* KCu2H3P2O8F2 [C2/m], (100) facet: r2SCAN γ_surf 0.48 J/m2
* Cs2Sn2W3O12 (cesium tin tungsten oxide) [P213], (100) facet: r2SCAN γ_surf 0.24 J/m2
* Ag4PbMg13In2Te20 [I-4], (111) facet: r2SCAN+rVV10 (remark: may be polar) γ_surf 0.49 J/m2
* Ba3CaLa2Fe6O16 [P4mm], (001) surface: r2SCAN+U (remark: may be polar) γ_surf 1.23 J/m2
* CsMgAs (cesium magnesium arsenide) [P4/nmm], (001) facet: r2SCAN+rVV10 γ_surf 0.17 J/m2
* ZnScInSnO6 [R3], (01-12) facet: r2SCAN (remark: may be polar) γ_surf 1.43 J/m2
* ZnBe4Se5 [I-4], (312) surface: r2SCAN+rVV10 γ_surf 0.67 J/m2
* ScGe2 [Cmcm], (010) surface: LDA γ_surf 1.44 J/m2
* Zr2VSi2 (zirconium vanadium silicide) [P4/mbm], (221) facet: r2SCAN γ_surf 2.11 J/m2
* CaScHf3N5 (calcium scandium hafnium nitride) [C2/m], (71-1) facet: r2SCAN γ_surf 1.44 J/m2
* Gd2Si2O7 [P21/c], (001) facet: r2SCAN γ_surf 0.87 J/m2
* Li8Ca [I4/mmm], (001) surface: r2SCAN γ_surf 0.44 J/m2
* SiBCP [P3m1], (11-20) facet: r2SCAN+rVV10 γ_surf 2.07 J/m2
* ZnUO4 (zinc uranium oxide) [P2/c], (101) facet: r2SCAN γ_surf 0.57 J/m2
* L12 Pt3Ga [Pm-3m], (211) facet: r2SCAN γ_surf 1.80 J/m2
* Li4BaSrCaSi2N6 [C2], (112) facet: r2SCAN γ_surf 0.81 J/m2
* eta′-Cu6Sn5, (112) facet: RPBE γ_surf 0.57 J/m2
* La3RhTe2 (lanthanum rhodium telluride) [I4/mmm], (001) facet: r2SCAN+rVV10 γ_surf 0.38 J/m2
* Mg8Cd7PbSn16P32 [P-4], (100) facet: r2SCAN γ_surf 0.80 J/m2
* TiIrGe (titanium iridium germanide) [F-43m], (311) facet: r2SCAN γ_surf 1.56 J/m2
* TlInCl2 (thallium indium chloride) [P213], (100) facet: r2SCAN (remark: perhaps lowered by a distortion) γ_surf 0.16 J/m2
* YTaO4 (yttrium tantalum oxide) [I41/amd], (101) facet: r2SCAN γ_surf 0.91 J/m2
* Be4PoTe3 [P-43m], (331) surface: r2SCAN+rVV10 γ_surf 0.69 J/m2
* Sc2GeTe [P4/nmm], (001) surface: r2SCAN γ_surf 0.17 J/m2